Task: estimate the WC result for NiPd3Pt2Si3 in No. 38 (remark: doubtful: it includes the strain energy of another functional's geometry).
Answer: ΔE_mix vs. Amm2 Pd4Pt2Si3 and Amm2 Ni4Pt2Si3 -20.07 meV/atom